Calculated properties

[PBEsol on r2SCAN geometries] β-Si3N4(0001) with 6.0 F per nm² and 6.0 NH per nm², one impact of a neutral 25 eV Ar atom, incident at 0° to the surface normal, trajectory 0.15 Å from H (height 0.7 Å above the top) and 0.52 Å from N (depth 0.2 Å below the top), 0 K slab (remark: not checked against measurements; the slab is thin for this impact; one trajectory, not a mean): permanent energy change of the relaxed substrate and any sputtered or scattered species at rest, referenced to the unbombarded substrate and free projectile = 1.89 eV
[PBEsol on r2SCAN geometries] Si(111):H (one H per top Si atom) after exchange of 7.8 H per nm² for F, one impact of a neutral 25 eV Ar atom, along the normal, straight-in line passing 1.72 Å from F (z = +1.6 Å) and 1.72 Å from Si (z = 0), z from the top, slab at 0 K (remark: not checked against measurements; the slab is thin for this impact; one trajectory, not a mean): permanent energy change of the relaxed substrate and any sputtered or scattered species at rest, referenced to the unbombarded substrate and free projectile = 6.32 eV